reaction Co(iPr-amd)2* → Co(CH3CH(CH3)NC(CH3)NC(CH3)CH3)(iPr-amd)* + H* on Co/Si-terminated CoSi(100) precovered with 3.8 I per nm², 1.56 nm² cell, iPr-amd: N,N'-diisopropylacetamidinate / optB88-vdW//rev-vdW-DF2 (remark: the same calculation in rev-vdW-DF2 missed its lab check on clean surfaces' barriers; the program warned about an electronic state; the search may have missed a lower arrangement of the layer; any barrier to entering the layer is left out) / TS energy vs. gas-phase reactant -1.60 eV
Si(100)-(2×1), with one H on each dimer atom, reaction Si-H* + VCl4 → Si-VCl3* + HCl (ligand exchange on a hydrogen-ended surface), 1.18 nm² cell / RPBE//r²SCAN+rVV10 (remark: not checked against measurements) / pre-reaction adsorption energy, negative when bound 0.36 eV / reaction energy from separated reactants to separated products 1.19 eV / energy change from separated reactants to products still adsorbed on the surface 1.61 eV / desorption energy of the gas-phase product -0.43 eV
hydroxylated wurtzite ZnO(101̄0) (OH_t 3.0 nm⁻², OH_br 3.0 nm⁻², H₂O 3.0 nm⁻²), surface Zn atom (bonded to 3 O, and to Cl of the adsorbate; 1.6 Å below the adsorbate-free surface's top heavy atom) beside reacted MoO2Cl2 (split into ClHMoO3 (with OH from the slab, with no bond to the surface) and Cl (on Zn)), at a coverage of 0.75/nm² / HSE06 ΔSCF on r²SCAN+rVV10 geometries (remark: its lab check passed, but had no case like this; other products may be lower) / Zn 2p3/2 binding energy shift relative to the substrate peak 0.59 eV
wurtzite AlN, nearest-neighbor S_N–Li_Al pair, charge +2, spin 3/2, about C3v symmetry, nucleus: Al with 4 N at 1.85 to 1.94 Å and 1 Li at 2.58 Å, 1.94 Å from the atom with the most spin, mean of 3 alike / PBEsol on HSE06 geometries (remark: the ground state is unsure) / ²⁷Al quadrupolar coupling constant 7.34 MHz / N↑ − N↓ in the atom's Voronoi cell 0.006 electrons